Computed values

Task: estimate the r²SCAN+rVV10 result for the monoclinic Ba2CaIn2P4 (010) surface (C2/m) (outermost layer Ba2CaIn2P4, subsurface Ba2CaIn2P4).
Answer: calculated Eg,surf 0.19 eV

Task: estimate the r²SCAN with HSE06 band edges result for a F atom occupying a S lattice site (F_S) in orthorhombic Ag2CdSiS4 (Pmn21) (on the 2a site, fractional coordinates 0, 0.39, 0.87).
Answer: luminescence band width at 300 K for capture of a hole by the defect with charge -1 0.31 eV